* lithium thioantimonite [No. 148], (0001) plane strained biaxially by -2%: r²SCAN strain normal to the (0001) plane 1.624 %
* ordered WSe1.25Te0.75 [No. 156], (0001) plane strained biaxially by +2%: r²SCAN+D3(BJ) strain normal to the (0001) plane -0.970 %
* D019 Ti3In [P63/mmc], +0.5% biaxial strain in the (0001) plane: r²SCAN strain normal to the (0001) plane -0.299 %
* Mn2Rh3Sb [P-3m1], +3% biaxial strain in the (0001) plane: GGA-PBEsol strain normal to the (0001) plane -1.924 %
* Ba3Mn2FeO9 [P3m1], -0.75% biaxial strain in the (0001) plane: r²SCAN strain normal to the (0001) plane 0.220 %
* Fe3Ni5 [R-3m], -0.8% biaxial strain in the (0001) plane: GGA-PBEsol strain normal to the (0001) plane 0.409 %
* ZnPo [P63mc], +2% biaxial strain in the (0001) plane: r²SCAN strain normal to the (0001) plane -1.079 %
* Hf2N2Se [No. 194], (0001) plane strained biaxially by +0.8%: r²SCAN strain normal to the (0001) plane -0.564 %
* TiSnTaS6 [R3], +1.6% biaxial strain in the (0001) plane: r²SCAN+D3(BJ) strain normal to the (0001) plane -0.835 %
* Sn4S4SeTe3 [P3m1], -1% biaxial strain in the (0001) plane: r²SCAN+D3(BJ) strain normal to the (0001) plane 0.796 %
* InSnO3 [P-31m], -0.8% biaxial strain in the (0001) plane: r²SCAN strain normal to the (0001) plane 0.801 %
* Mo2Si [No. 162], (0001) plane strained biaxially by -0.75%: r²SCAN strain normal to the (0001) plane 0.973 %
* GaBiSe2Te [No. 156], (0001) plane strained biaxially by +1.6%: r²SCAN+D3(BJ) strain normal to the (0001) plane -1.187 %
* Ba2PbTe3 [No. 164], (0001) plane strained biaxially by +2%: HSE strain normal to the (0001) plane -2.092 %
* Bi8Te3 [R-3m], -1.5% biaxial strain in the (0001) plane: r²SCAN strain normal to the (0001) plane 2.330 %
* Si3Ge5 [R3m], +1.5% biaxial strain in the (0001) plane: HSE strain normal to the (0001) plane -0.505 %
* Sc4RhCo2Hg [No. 166], (0001) plane strained biaxially by -2.4%: GGA-PBEsol strain normal to the (0001) plane 2.850 %
* 4Hb-tantalum(IV) sulfide, (0001) plane strained biaxially by +1%: r²SCAN+D3(BJ) strain normal to the (0001) plane -0.394 %
* CdSnS [No. 156], (0001) plane strained biaxially by +2.4%: r²SCAN strain normal to the (0001) plane -2.282 %
* W6Ni7 [No. 166], (0001) plane strained biaxially by +1.5%: r²SCAN strain normal to the (0001) plane -0.981 %
* Ac2O3 [P-3m1], -3% biaxial strain in the (0001) plane: HSE strain normal to the (0001) plane 3.569 %
* Zr4N3 [No. 160], (0001) plane strained biaxially by +1.6%: r²SCAN strain normal to the (0001) plane -1.044 %
* Cr2Co3Sn2 [R3m], -1% biaxial strain in the (0001) plane: GGA-PBEsol strain normal to the (0001) plane 0.855 %
* ordered MoS0.5Se1.5 [No. 156], (0001) plane strained biaxially by -1.5%: r²SCAN+D3(BJ) strain normal to the (0001) plane 0.678 %